InGaZnO4 in the amorphous state, Ga atom (bonded to 4 O at 1.83 to 1.87 Å), defect-free, quenched sample 8 by LAK on r²SCAN geometries (remark: such values missed their lab check; a learned potential made the glass) → quadrupole coupling C_Q of ⁷¹Ga 11.9 MHz